Computed values

CoCp(CO)2 adsorbed on chlorinated monoclinic HfO2(-111), with 2.3 terminal Cl and 6.9 bridging Cl per nm², coverage 0.76 per nm², intact by HSE06-D3//r2SCAN+rVV10 (remark: not checked against measurements) => adsorption energy (negative if bound) -0.66 eV
amorphous SiO2 with 4.1 OH per nm², reaction OH* + Hacac → acac* + H2O (Hacac = acetylacetone (enol)), 1.45 nm² cell, gas at 10 Pa by transition-state theory on r2SCAN+rVV10 (remark: this method missed its lab check on sticking probabilities; a higher saddle may lie on the way; one patch of a glass that a learned potential made; the slab has a lower form) => log10 of the net rate per site in s⁻¹, ignoring competing reactions (150 °C) -5.2, log10 of the net rate per site in s⁻¹, ignoring competing reactions (250 °C) -4.6, log10 of the net rate per site in s⁻¹, ignoring competing reactions (350 °C) -4.2, log10 of the net rate per site in s⁻¹, ignoring competing reactions (450 °C) -3.9
isolated Ca atom on defective free-standing ML 1H-WS2 (one V_S, upper S sublayer), landing site when arriving from above by r2SCAN+rVV10 => Bader charge of Ca 1.45 e, Hirshfeld moment of Ca 0.22 μB, net spin moment 2 μB, shortest Ca-W distance 3.11 Å
the reaction SiCl3N(CH3)2* → SiCl2N(CH3)2* + Cl* on Si-terminated NbSi2(10-12) by harmonic transition-state theory on RPBE//rev-vdW-DF2 => log10 of the backward rate constant in s⁻¹ (300 °C, per site at unit coverages) -4.8, log10 of the reaction probability per collision from the gas (300 °C) -18.0
niobium metal (space group #229), isolated [110] wire in vacuum, 0.63 nm in diameter,, 8 atoms per period by PBEsol on rescaled r2SCAN geometries (remark: this method missed its lab check on elements' work functions) => work function 3.72 eV
amorphous In-Ga-Zn oxide (In:Ga:Zn = 3:2:1), O atom (bonded to 3 Ga at 1.85 to 1.87 Å), defect-free, quenched sample 1 by r2SCAN with semicore states (remark: such values missed their lab check; a learned potential made the glass) => quadrupole coupling C_Q of ¹⁷O 4.75 MHz
amorphous Ga-Zn oxide (Ga:Zn = 1:5), Zn atom (bonded to 5 O; 3.81 Å from the defect) at interstitial H (charge -1; as H on metal; nearest metals Ga at 1.6 Å, Zn at 2.0 Å, Zn at 2.8 Å, Zn at 2.9 Å and Zn at 3.1 Å) by r2SCAN (remark: such values missed their lab check; a learned potential made the glass; usually not the lowest form at this charge; includes a lasting rearrangement of the glass) => quadrupole coupling C_Q of ⁶⁷Zn 18.0 MHz, field-gradient asymmetry η 0.42
zinc blende AlN with Sc on 37.5% of the cation sites, stress-free, one quasi-random Al30Sc18N48 cell by LDA (remark: not checked against measurements) => energy relative to the wurtzite phase 109.6 meV per formula unit
surface reaction MoCl(ads) → Mo(ads) + Cl(ads) on Si-terminated Mo3Si(110) by optB88-vdW//rev-vdW-DF2 (remark: this method puts whole depositions too far uphill) => reaction energy (each species adsorbed separately) 0.93 eV
the reaction cyclo[CH2CHCHCHCH2CHCHCH]* → cyclo[CH2CHCHCHCHCHCHCH]* + H* on Al-terminated θ-CuAl2(001) by r2SCAN+rVV10//rev-vdW-DF2 (remark: the same calculation in rev-vdW-DF2 missed its lab check) => activation barrier from the adsorbed reactant 1.19 eV
CH3CHO on Rh(111) by optB88-vdW//rev-vdW-DF2 (remark: the same calculation in rev-vdW-DF2 missed its lab check; some starts fell apart, so it may be short-lived) => adsorption energy (negative if bound) -1.00 eV, formation energy (against CH4(g), H2O(g) and H2(g)) 1.48 eV
osmium (space group #194), copper diffusion via vacancies, replacing osmium, with an osmium-site vacancy as its partner by PBEsol on r2SCAN geometries (remark: not checked against measurements) => migration barrier (within the (001) plane) 2.90 eV, upper bound on the migration barrier (in all three dimensions) 3.03 eV, top of the highest hop in which the guest moves (above the lowest guest-vacancy pair) 1.30 eV, solute-vacancy binding energy (positive if they attract) 0.34 eV